Calculated properties

| Formula | Symmetry | System | Functional | Remark | Substitution energy [eV] |
|---|---|---|---|---|---|
| In2Al4P3As3 | P3m1 | Ga-for-In substitution (next to 3 As and 1 P), on 1 of 8 sublattice sites | PET-OMat-S (machine-learned potential) | - | -0.49 |
| ScTiIr | P31m | Hf-for-Ti substitution, on 1 of 9 sublattice sites | r²SCAN | - | 0.11 |
| Li3RhH4 | Cmcm | Co substituting for Rh, 1 in 8 | GGA-PBEsol | - | 1.16 |
| Sc3SiTe2 | C2/m | Ge-for-Si substitution, on 1 of 6 sublattice sites | GGA-PBEsol | - | -0.31 |
| bismuth oxytelluride | I4/mmm | Sn-for-Bi substitution, on 1 of 10 sublattice sites | LDA | doubtful: it includes the strain energy of another functional's geometry | 0.13 |
| calcium sulfate | P6422 | Ta-for-S substitution, on 1 of 6 sublattice sites | r2SCAN+D3(BJ) | - | -0.24 |
| GaAl3PAs3 | Pmm2 | In-for-Ga substitution, on 1 of 4 sublattice sites | GGA-PBEsol | - | 0.31 |
| Y2Hf3Zn2 | R3m | In-for-Zn substitution (next to 4 Hf, 4 Y and 3 Zn), on 1 of 8 sublattice sites | PET-OMAD-S (machine-learned potential) | - | -0.06 |
| Mo7Ag | C2/m | Au substituting for Ag, 1 in 4 | r2SCAN+SOC | doubtful: it includes the strain energy of another functional's geometry | -0.85 |
| TaIr2Cu | P4/mmm | Hf-for-Ta substitution, on 1 of 8 sublattice sites | HSE | - | -1.06 |
| Ir4CuAl5 | P4/mmm | Au substituting for Cu, 1 in 4 | r2SCAN+rVV10 | - | 0.20 |
| Sc5Co2As | Fmmm | Ge-for-As substitution, on 1 of 4 sublattice sites | HSE | - | 1.07 |
| Ti2Te3 | R-3 | I-for-Te substitution, on 1 of 18 sublattice sites | LDA | doubtful: it includes the strain energy of another functional's geometry | -0.30 |
| Pd2AuSn | P4/mmm | Ga-for-Sn substitution, on 1 of 8 sublattice sites | vdW-DF2 | doubtful: it includes the strain energy of another functional's geometry | -0.37 |
| MgMoPd6 | P4/mmm | Cu substituting for Pd (next to 4 Mo and 8 Pd), 1 in 24 | BEEF-vdW | doubtful: it includes the strain energy of another functional's geometry | 0.29 |
| cadmium selenide | Fm-3m | Pb-for-Cd substitution, on 1 of 16 sublattice sites | r²SCAN | - | -0.10 |
| Rb2SeF4Br2 | I4/mmm | Ba-for-Rb substitution, on 1 of 8 sublattice sites | GGA-PBEsol | - | -2.15 |
| copper germanium sulfide | Imm2 | B-for-Ge substitution, on 1 of 5 sublattice sites | HSE | doubtful: it includes the strain energy of another functional's geometry | 0.50 |
| Sr2CoMoO6 | I4/m | Ca substituting for Sr, 1 in 6 | GGA-PBEsol | not the ground state | 0.28 |
| In5GaP3As3 | Pmm2 | N substituting for P (site 3 of 3), 1 in 6 | SevenNet-0+D3(BJ) (machine-learned potential) | - | 1.30 |
| Pb3Sn3SSe5 | P3m1 | Sb-for-Sn substitution (site 2 of 3), on 1 of 12 sublattice sites | r2SCAN+rVV10+SOC | doubtful | 0.92 |
| PtAu2Zn | P4mm | Ni-for-Zn substitution, on 1 of 8 sublattice sites | HSE | doubtful | 1.09 |
| InAlBP3 | Pmn21 | Si-for-In substitution, on 1 of 4 sublattice sites | HSE | doubtful: it includes the strain energy of another functional's geometry | 0.73 |
| IrBi3O7 | Cmcm | Se-for-Bi substitution (4-fold site), on 1 of 12 sublattice sites | r2SCAN-L | doubtful: it includes the strain energy of another functional's geometry | 3.28 |
| α-titanium | P63/mmc | Au on a lattice site, on 1 of 36 sublattice sites | GGA-PBEsol | - | -0.89 |
| RhGaSe3 | - | Sn-for-Ga substitution in a sheet, on 1 of 4 sublattice sites | vdW-DF2 | doubtful: it includes the strain energy of another functional's geometry | 0.92 |
| LaSnO | P4/nmm | N-for-O substitution, on 1 of 8 sublattice sites | TM | doubtful: it includes the strain energy of another functional's geometry | 4.19 |
| Zr3Te2 | I4/mmm | Se-for-Te substitution, on 1 of 10 sublattice sites | LDA | doubtful: it includes the strain energy of another functional's geometry | -0.81 |
| trigonal silver fulminate (AgNCO) | R-3 | Hg-for-Ag substitution, on 1 of 6 sublattice sites | GGA-PBEsol | - | 0.88 |
| CaF2-type cobalt disilicide | - | Nb-for-Si substitution, on 1 of 16 sublattice sites | optB88-vdW | - | 0.02 |
| ZnN6 | C2 | Mg-for-Zn substitution, on 1 of 6 sublattice sites | r²SCAN | - | -2.16 |
| Fe2CoAl | F-43m | Ga substituting for Al, 1 in 8 | GGA-PBEsol | - | 0.36 |